First-principles data

compound  system  theory  remark  Si–H bond length [Å]  Si-Si bond distance [Å]  length of the Si-N bond to the adsorbed species [Å]
hydrogen-passivated Si(100)-2×1 surface with a single H on every dimer atom  surface Si atom (bonded to H and 2 Si, and to N of the adsorbate; 0.1 Å above the adsorbate-free surface's top heavy atom) beside intact adsorbed NH2, 0.85 nm⁻² coverage  r2SCAN+rVV10  at best metastable, as a reacted form is lower; a bond of the surface opens  1.51  2.35  1.73